First-principles data

InAlTeSe<sub>2</sub> in Cm | TASK | hole mass (harmonic mean over directions) 0.680 m_e